Simulation summary

Q: What does DFT (PBEsol) give for Al2GaInZn2O8 (space group C2/m)?
A: The density ρ is 5.628 g/cm3, the mean nearest-neighbour (NN) spacing is 1.955 Å, the lattice constant a is 10.18 Å, the unit cell dimension b is 5.826 Å, the lattice parameter c is 5.993 Å and the lattice angle β of the conventional cell is 124.3 degrees.